Simulation summary

1. Mn4 Nb1 Zr1 (F-43m, cubic): r²SCAN lattice constant a 7.001 Å